First-principles data

α-quartz silicon(IV) oxide, C at the O position next to As at the Si position, charge 0, spin 1/2, about C1 symmetry, nucleus: Si with 3 O at 1.60 to 1.63 Å and 1 C at 1.85 Å, 1.85 Å from the atom with the most spin by hybrid DFT (HSE06) (remark: the isotropic part lacks core polarization) -> smallest-magnitude principal value of the ²⁹Si hyperfine tensor 44.0 MHz, ²⁹Si principal hyperfine coupling constant (intermediate in magnitude) 48.9 MHz, largest-magnitude principal value of the ²⁹Si hyperfine tensor 51.5 MHz
theta-tantalum(III) nitride, V_N-mediated F_N diffusion, path: the lowest for long-range travel within one plane by RPBE (remark: a rival form or path lies close; a doubtful electronic state; not checked against measurements) -> minimum eigenvalue of ΔP_ij = P_ij(saddle) − ⟨P_ij(ground state)⟩, averaged over orientations, P being the elastic dipole tensor (positive for expansion) 0.7 eV, ΔP_2 (ΔP_1 ≤ ΔP_2 ≤ ΔP_3), principal values of the saddle-point elastic dipole minus the orientation-averaged ground-state dipole, positive = expansive 6.7 eV, highest principal value of the activation elastic dipole tensor (saddle point minus orientation-averaged ground state, positive for expansion) 11.2 eV
InAl7N8 (space group Cm), Ru on In's site, an ordered alloy by DD-RSH-CAM -> shortest Ru–N bond length, q = 0 2.00 Å, ruthenium displacement from the lattice site in the 0 charge state 0.13 Å, shortest Ru–N bond length, q = -1 2.07 Å, ruthenium displacement from the lattice site in the -1 charge state 0.18 Å, shortest Ru–N bond length, q = -2 2.15 Å, ruthenium displacement from the lattice site in the -2 charge state 0.24 Å
the gas-phase dissociative electron attachment e⁻ + FeBr(CO)2 → Fe(CO)2⁻ + Br by CCSD(T)//ωB97X-D3(BJ) (remark: not checked against measurements; a ground state's spin is unsure) -> reaction threshold energy from thermochemistry at 0 K 2.60 eV